Simulation summary

According to r2SCAN meta-GGA, ZrCuAl [Imma] has a theoretical electronic band gap of 0.0 eV.